Within rev-vdW-DF2, ordered WSe₀.₅Te₁.₅ in P3̄m1 (2 GPa) is found to have a calculated Eg (direct) of 0.771 eV.
Within DFT-PBE, CoAl in P2₁3 (-0.5% [001] uniaxial strain) is found to have a volume per atom of 12.0 Å3/atom.
Within DFT-PBE, GaBO3 in R-3c (on the lattice of InBO3) is found to have an average nearest-neighbour interatomic distance of 1.570 Å and an average of the 6 shortest interatomic distances from the Ga site of 2.187 Å.
InGa3P2As2 in Pmm2 (+1% biaxial strain in the (001) plane) was studied in DFT-PBEsol, where its first-shell As bond distance (max.) equals 2.594 Å and its strain perpendicular to the (001) plane equals -0.962 %.
rhombohedral perovskite LaGaO₃ (biaxial ε∥ = -0.75%, (0001) plane) was studied in DFT-PBEsol (remark: doubtful), where its hole conductivity effective mass (directional harmonic mean) equals 1.281 m₀.
TiPtSi₂ in Pmn2₁ (biaxial ε∥ = +0.75%, (001) plane) was studied in optB88-vdW, where its N(E) within ~0.2 eV of EF equals 0.434 states/eV per atom.
ordered In₀.₂Ga₀.₆Al₀.₂Sb in Imm2 was studied in DFT-PBE, where its volume per atom equals 31.3 Å3/atom.
TaMoN₂ in P6̄ was studied in MACE-MPA-0 (machine-learned potential), where its Hill shear modulus equals 63.71 GPa, its aggregate Young's modulus Y (VRH) equals 177.1 GPa, its C11 equals 348.3 GPa, its C12 equals 281.8 GPa, its C13 equals 182.7 GPa and its C33 equals 429.8 GPa.
ordered CdS₀.₅Te₀.₅ in P4̄m2 was studied in PBE+D3, where its B0 equals 48 GPa.
Within DFT-PBEsol, KLaCd₂O₄ in P4/mmm (-0.5% [100] uniaxial strain) is found to have a calculated Eg of 0.00 eV.
Within DFT-r2SCAN, a two-dimensional crystal of GeSe (uniaxially strained by +2.25% along a shortest lattice vector, transverse dimensions unchanged) is found to have a CBM depth below vacuum of 3.46 eV.
ordered Ge₀.₅Si₀.₅O₂ in C222₁ (+2% [001] uniaxial strain) was studied in DFT-PBE, where its hole conductivity effective mass (directional harmonic mean) equals 2.646 m₀.
A two-dimensional crystal of In₆Se₅S (ε_biax = +2.4% in plane) was studied in DFT-PBEsol, where its IP equals 5.95 eV.
Within revPBE, A15 Zr3Sn in Pm-3n is found to have a N(E) within ~0.2 eV of EF of 1.403 states/eV per atom.
Within PW91, NaI in Fm3̄m (biaxial ε∥ = +2.4%, (110) plane) is found to have a strain-induced change in total energy of 3.262 meV/atom and a mean in-plane normal stress in the tension-positive convention of 0.618 GPa.
SnSi7 in I-42m was studied in DFT (LDA), where its Hill shear modulus equals 54.87 GPa, its aggregate Young's modulus Y (VRH) equals 135.4 GPa, its C11 equals 139.8 GPa, its C12 equals 57.00 GPa and its C13 equals 57.53 GPa.